Simulation summary

Ag₆SnSb (space group No. 187)
functional: LDA
remark: doubtful: it includes the strain energy of another functional's geometry
mixing enthalpy with respect to P63/mmc Ag₃Sn and P63/mmc Ag₃Sb: 0.950 meV atom⁻¹